Computed values

Task: estimate the GGA-PBEsol result for AgCuGeHgS$_{4}$ in #82.
Answer: C$_{44}$ 30.47 GPa, polycrystalline Poisson's ratio ν (Hill average) 0.360, longitudinal sound speed in the polycrystalline material 4.242 km s⁻¹, shear sound speed (polycrystalline) 1.983 km s⁻¹ and Θ$_{D}$ (elastic) 241.4 K

Q: What does r²SCAN give for CaCsN$_{3}$O$_{6}$ in #146?
A: The lowest zone-centre optic mode frequency (negative when imaginary) is 71.21 cm⁻¹, the ⟨ε$_{∞}$⟩ is 2.497, the static refractive index n(0) averaged over directions is 1.580 and the n$_{e}$ − n$_{o}$ is 0.014.

Task: estimate the HSE result for AgCaO$_{4}$Sb in #82 (on the lattice of CaAgAsO4).
Answer: theoretical minimum direct band gap 2.760 eV

Q: What does DFT-LDA give for Ga2AlBAs4 in P-42m?
A: The reciprocal of the direction-averaged inverse hole effective mass is 0.174 m_0, the G$_{H}$ is 52.55 GPa, the Hill-averaged Young's modulus is 131.5 GPa, the C$_{11}$ is 142.0 GPa and the C$_{12}$ is 62.73 GPa.

Task: estimate the RS-DDH result for In$_{2}$LiSbTe$_{2}$ in #119.
Answer: theoretical minimum direct band gap 1.087 eV

Task: estimate the HSE result for GePdSiTa in #31.
Answer: heat of formation -0.31 eV atom⁻¹

Task: estimate the r²SCAN result for Cu$_{5}$Pd in #189.
Answer: phonon-limited basal-plane resistivity at 300 K 2.635 uOhm cm, e-ph resistivity at 300 K (I ∥ c) 3.352 uOhm cm, λ$_{e}$-ph 0.147 and electronic mean free path at T = 300 K 29.81 nm

Task: estimate the HSE result for ScSnTe in #129 (at 1 GPa) (remark: without LO-TO splitting).
Answer: highest-frequency Γ mode without LO–TO splitting 205 cm⁻¹